Simulation summary

r2SCAN gives a neutral N monovacancy (site 2 of 8) in Zn4Si3GeN8 in P1 (pure-element reservoirs, 32-atom supercell) an energy of formation of 4.4 eV. PBE gives a slab cut parallel to the (10-10) plane of titanium (thickness of about 13 Å, with substitution of the outermost Ti by Ta) an average DOS within approximately ±0.2 eV of the Fermi level of 1.341 states/eV per atom.